DFT results

* rhombohedral Ca₂HgO₃ in R3̄m: PBEsol (remark: doubtful: two programs disagree under PBEsol) CBM effective mass 0.72 mₑ
* rocksalt NaCl in Fm3̄m: PBEsol enthalpy of formation -1.8 eV/atom; vs experiment: formation enthalpy = -411 kJ/mol (298 K, bomb calorimetry)